According to CCSD(T)-corrected RPA+rSE//r2SCAN+rVV10, MoOCl4 adsorbed on the α-cristobalite SiO2 (101) surface with 2.4 OSiMe3 nm⁻² and 2.4 OH nm⁻² (0.61 intact molecules per nm²) (remark: not checked against measurements; one of several forms of this termination) has an adsorption energy (negative if bound) of -0.55 eV.